Li₂W₅S₁₂ (P2), neutral v_W, W-rich regime by r²SCAN+rVV10 -> defect formation energy 2.87 eV